At the DFT-HSE06 level, Al4PAs2Sb in Pm (uniaxial [001] strain of +2.4%) shows a calculated min. direct gap of 1.328 eV.